Calculated properties

formula	space group	case	functional	remark	defect formation energy E^f for a mid-gap Fermi level [eV]
BaSr2O3	No. 164	substitutional Li on the Sr site (Li_Sr), under the most favorable growth conditions for the defect	r2SCAN with HSE06 band edges	further charges may be stable	0.77